Task: estimate the r2SCAN+rVV10 result for Zr12O13 (C2) (partner: Pt(111), face: (0 0 1)).
Answer: interfacial adhesion work W_adh with Pt(111) at the r²SCAN+rVV10 level 4.19 J/m² and wetting ratio with the platinum (111) surface calculated using r2SCAN with the rVV10 van der Waals correction 0.99